First-principles data

- β-Si3N4 in P63/m, C on N's site next to a vacancy of N, in its lowest form at each charge: HSE06 hybrid DFT (remark: not checked against measurements) change in defect formation energy at -1.5% volumetric strain under hydrostatic deformation, charge state 0 2 meV, change in defect formation energy at +1.5% volumetric strain under hydrostatic deformation, charge state 0 -22 meV, E_form(ε_biax = -2%) − E_form(ε_biax = 0), (001) plane, q = 0 -135 meV, E_form(ε_biax = +2%) − E_form(ε_biax = 0), (001) plane, q = 0 -80 meV, E_form(ε = -1%) − E_form(ε = 0), uniaxial σ ∥ [100], q = 0, lowest-energy orientation -15 meV, E_form(ε = +1%) − E_form(ε = 0), uniaxial σ ∥ [100], q = 0, lowest-energy orientation -1 meV
- quartz (silica) in P3₂21, C–F complex (C_{O}–Fᵢ), energetically preferred configuration in each charge state: HSE06 hybrid DFT (remark: not checked against measurements) change in defect formation energy at -1.5% volumetric strain under hydrostatic deformation, charge state +1, Fermi level at the VBM 40 meV, change in defect formation energy at +1.5% volumetric strain under hydrostatic deformation, charge state +1, Fermi level at the VBM -33 meV, change in defect formation energy at -2% biaxial strain in the (001) plane for charge state +1, with the Fermi level at the VBM 91 meV, change in defect formation energy at +2% biaxial strain in the (001) plane for charge state +1, with the Fermi level at the VBM -58 meV, formation energy at -1% strain under [100] uniaxial stress relative to the unstrained crystal, charge state +1, energetically most favourable orientation, Fermi level at the valence band maximum 11 meV, formation energy at +1% strain under [100] uniaxial stress relative to the unstrained crystal, charge state +1, energetically most favourable orientation, Fermi level at the valence band maximum -23 meV
- monoclinic IGZO in P2/m, W substitutional on In, chemically ordered cations, lowest-energy relaxed structure in each charge state: HSE06 hybrid DFT (remark: the supercell may bias an open shell's anisotropy; not checked against measurements) change in defect formation energy at -1.5% volumetric strain under hydrostatic deformation, charge state +2, Fermi level at the VBM 48 meV, change in defect formation energy at +1.5% volumetric strain under hydrostatic deformation, charge state +2, Fermi level at the VBM -52 meV, change in defect formation energy at -2% biaxial strain in the (001) plane for charge state +2, with the Fermi level at the VBM -381 meV, change in defect formation energy at +2% biaxial strain in the (001) plane for charge state +2, with the Fermi level at the VBM 405 meV, formation energy relative to the unstrained crystal at -1% strain under [100] uniaxial stress, charge +2, Fermi energy at the valence band edge -42 meV, formation energy relative to the unstrained crystal at +1% strain under [100] uniaxial stress, charge +2, Fermi energy at the valence band edge 43 meV
- diamond-cubic germanium, single vacancy, energetically preferred configuration in each charge state: HSE06 hybrid DFT (remark: the spin is unsure) change in defect formation energy at -1.5% volumetric strain under hydrostatic deformation, charge state -1, Fermi level at the VBM -120 meV, change in defect formation energy at +1.5% volumetric strain under hydrostatic deformation, charge state -1, Fermi level at the VBM 96 meV, formation energy shift for q = -1 at EF = EV under +2% in-plane biaxial strain on (001), energetically preferred orientation -62 meV, formation energy at -1% strain under [110] uniaxial stress relative to the unstrained crystal, charge state -1, energetically most favourable orientation, Fermi level at the valence band maximum -124 meV, formation energy at +1% strain under [110] uniaxial stress relative to the unstrained crystal, charge state -1, energetically most favourable orientation, Fermi level at the valence band maximum -7 meV
- α-titanium, Ga substitutional: DFT (PBEsol) (remark: this method missed its lab check) ΔE^f (hydrostatic, ΔV/V0 = -1.5%) -39 meV, ΔE^f (hydrostatic, ΔV/V0 = +1.5%) 38 meV, change in defect formation energy at -2% biaxial strain in the (001) plane -87 meV, change in defect formation energy at +2% biaxial strain in the (001) plane 70 meV, formation energy change ΔE_form (uniaxial stress ∥ [100], -1% strain) -11 meV, formation energy change ΔE_form (uniaxial stress ∥ [100], +1% strain) 13 meV
- HfZrO4 in Pc, F on O's site next to Si on Hf's site, an ordered alloy, in its lowest form at each charge: HSE06 hybrid DFT (remark: not checked against measurements) change in defect formation energy at -1.5% volumetric strain under hydrostatic deformation, charge state -1, Fermi level at the VBM 147 meV, change in defect formation energy at +1.5% volumetric strain under hydrostatic deformation, charge state -1, Fermi level at the VBM -153 meV, change in defect formation energy at -2% biaxial strain in the (001) plane for charge state -1, with the Fermi level at the VBM 389 meV, change in defect formation energy at +2% biaxial strain in the (001) plane for charge state -1, with the Fermi level at the VBM -508 meV, formation energy relative to the unstrained crystal at -1% strain under [100] uniaxial stress, charge -1, Fermi energy at the valence band edge 54 meV, formation energy relative to the unstrained crystal at +1% strain under [100] uniaxial stress, charge -1, Fermi energy at the valence band edge -74 meV
- α-quartz GeO2 in P3121, B on Ge's site, in its lowest form at each charge: HSE06 hybrid DFT (remark: the supercell may bias an open shell's anisotropy; not checked against measurements) change in defect formation energy at -1.5% volumetric strain under hydrostatic deformation, charge state 0 -32 meV, change in defect formation energy at +1.5% volumetric strain under hydrostatic deformation, charge state 0 29 meV, E_form(ε_biax = -2%) − E_form(ε_biax = 0), (001) plane, q = 0 -58 meV, E_form(ε_biax = +2%) − E_form(ε_biax = 0), (001) plane, q = 0 46 meV, E_form(ε = -1%) − E_form(ε = 0), uniaxial σ ∥ [100], q = 0, lowest-energy orientation -30 meV, E_form(ε = +1%) − E_form(ε = 0), uniaxial σ ∥ [100], q = 0, lowest-energy orientation -4 meV
- diamond cubic Si in Fd-3m, Al on Si's site next to In on Si's site, in its lowest form at each charge: HSE06 hybrid DFT change in defect formation energy at -1.5% volumetric strain under hydrostatic deformation, charge state 0 161 meV, change in defect formation energy at +1.5% volumetric strain under hydrostatic deformation, charge state 0 -160 meV, ΔEf at -2% biaxial strain in the (001) plane, lowest-energy defect orientation, q = 0 196 meV, ΔEf at +2% biaxial strain in the (001) plane, lowest-energy defect orientation, q = 0 -317 meV, E_form(ε = -1%) − E_form(ε = 0), uniaxial σ ∥ [110], q = 0, lowest-energy orientation -3 meV, E_form(ε = +1%) − E_form(ε = 0), uniaxial σ ∥ [110], q = 0, lowest-energy orientation -112 meV
- 3C-silicon carbide in F4̄3m, O substitutional on C, energetically preferred configuration in each charge state: HSE06 hybrid DFT (remark: not checked against measurements) change in defect formation energy at -1.5% volumetric strain under hydrostatic deformation, charge state +1, Fermi level at the VBM -25 meV, change in defect formation energy at +1.5% volumetric strain under hydrostatic deformation, charge state +1, Fermi level at the VBM 22 meV, formation energy shift for q = +1 at EF = EV under -2% in-plane biaxial strain on (001), energetically preferred orientation 5 meV, formation energy shift for q = +1 at EF = EV under +2% in-plane biaxial strain on (001), energetically preferred orientation 151 meV, formation energy at -1% strain under [110] uniaxial stress relative to the unstrained crystal, charge state +1, energetically most favourable orientation, Fermi level at the valence band maximum 50 meV, formation energy at +1% strain under [110] uniaxial stress relative to the unstrained crystal, charge state +1, energetically most favourable orientation, Fermi level at the valence band maximum 40 meV
- bixbyite In2O3 in Ia-3, Cd on In's site, in its lowest form at each charge: HSE06 hybrid DFT (remark: the supercell may bias an open shell's anisotropy; not checked against measurements) change in defect formation energy at -1.5% volumetric strain under hydrostatic deformation, charge state 0 42 meV, change in defect formation energy at +1.5% volumetric strain under hydrostatic deformation, charge state 0 -44 meV, ΔEf at -2% biaxial strain in the (001) plane, lowest-energy defect orientation, q = 0 31 meV, ΔEf at +2% biaxial strain in the (001) plane, lowest-energy defect orientation, q = 0 -93 meV, E_form(ε = -1%) − E_form(ε = 0), uniaxial σ ∥ [110], q = 0, lowest-energy orientation -11 meV, E_form(ε = +1%) − E_form(ε = 0), uniaxial σ ∥ [110], q = 0, lowest-energy orientation -27 meV
- C11b molybdenum disilicide, Ni substitutional on Mo: DFT (PBEsol) (remark: not checked against measurements) ΔE^f (hydrostatic, ΔV/V0 = -1.5%) -49 meV, ΔE^f (hydrostatic, ΔV/V0 = +1.5%) 42 meV, change in defect formation energy at -2% biaxial strain in the (001) plane -115 meV, change in defect formation energy at +2% biaxial strain in the (001) plane 14 meV, formation energy change ΔE_form (uniaxial stress ∥ [100], -1% strain) -19 meV, formation energy change ΔE_form (uniaxial stress ∥ [100], +1% strain) 5 meV
- cubic nickel disilicide in Fm3̄m, P substitutional on Ni: DFT (PBEsol) (remark: not checked against measurements) ΔE^f (hydrostatic, ΔV/V0 = -1.5%) 128 meV, ΔE^f (hydrostatic, ΔV/V0 = +1.5%) -127 meV, change in defect formation energy at -2% biaxial strain in the (001) plane 259 meV, change in defect formation energy at +2% biaxial strain in the (001) plane 34 meV, formation energy change ΔE_form (uniaxial stress ∥ [100], -1% strain) 30 meV, formation energy change ΔE_form (uniaxial stress ∥ [100], +1% strain) 2 meV
- beta-Ga2O3 in C2/m, Mo on Ga's site, in its lowest form at each charge: HSE06 hybrid DFT (remark: the supercell may bias an open shell's anisotropy; not checked against measurements) change in defect formation energy at -1.5% volumetric strain under hydrostatic deformation, charge state +2, Fermi level at the VBM 74 meV, change in defect formation energy at +1.5% volumetric strain under hydrostatic deformation, charge state +2, Fermi level at the VBM -74 meV, change in defect formation energy at -2% biaxial strain in the (001) plane for charge state +2, with the Fermi level at the VBM 106 meV, change in defect formation energy at +2% biaxial strain in the (001) plane for charge state +2, with the Fermi level at the VBM 65 meV, formation energy relative to the unstrained crystal at -1% strain under [100] uniaxial stress, charge +2, Fermi energy at the valence band edge -22 meV, formation energy relative to the unstrained crystal at +1% strain under [100] uniaxial stress, charge +2, Fermi energy at the valence band edge 25 meV
- cubic yttrium oxide in Ia3̄, F–N complex (F_{O}–N_{O}), energetically preferred configuration in each charge state: HSE06 hybrid DFT (remark: the pair may not be bound; the supercell may bias an open shell's anisotropy; not checked against measurements) change in defect formation energy at -1.5% volumetric strain under hydrostatic deformation, charge state +3, Fermi level at the VBM 110 meV, change in defect formation energy at +1.5% volumetric strain under hydrostatic deformation, charge state +3, Fermi level at the VBM -116 meV, formation energy shift for q = +3 at EF = EV under -2% in-plane biaxial strain on (001), energetically preferred orientation 6 meV, formation energy shift for q = +3 at EF = EV under +2% in-plane biaxial strain on (001), energetically preferred orientation -123 meV, formation energy at -1% strain under [110] uniaxial stress relative to the unstrained crystal, charge state +3, energetically most favourable orientation, Fermi level at the valence band maximum -29 meV, formation energy at +1% strain under [110] uniaxial stress relative to the unstrained crystal, charge state +3, energetically most favourable orientation, Fermi level at the valence band maximum -44 meV
- zinc-blende gallium arsenide, N–vacancy complex (N_{As}–V_{As}), energetically preferred configuration in each charge state: HSE06 hybrid DFT change in defect formation energy at -1.5% volumetric strain under hydrostatic deformation, charge state +3, Fermi level at the VBM -34 meV, change in defect formation energy at +1.5% volumetric strain under hydrostatic deformation, charge state +3, Fermi level at the VBM 26 meV, formation energy shift for q = +3 at EF = EV under +2% in-plane biaxial strain on (001), energetically preferred orientation 323 meV, formation energy at +1% strain under [110] uniaxial stress relative to the unstrained crystal, charge state +3, energetically most favourable orientation, Fermi level at the valence band maximum 58 meV
- monoclinic hafnium oxide in P2₁/c, F–H complex (Fᵢ–Hᵢ), energetically preferred configuration in each charge state: HSE06 hybrid DFT (remark: not checked against measurements) change in defect formation energy at -1.5% volumetric strain under hydrostatic deformation, charge state 0 95 meV, change in defect formation energy at +1.5% volumetric strain under hydrostatic deformation, charge state 0 -80 meV, E_form(ε_biax = -2%) − E_form(ε_biax = 0), (001) plane, q = 0 20 meV, E_form(ε_biax = +2%) − E_form(ε_biax = 0), (001) plane, q = 0 -18 meV, change in defect formation energy at -1% strain under uniaxial stress along [100], charge state 0 -20 meV, change in defect formation energy at +1% strain under uniaxial stress along [100], charge state 0 11 meV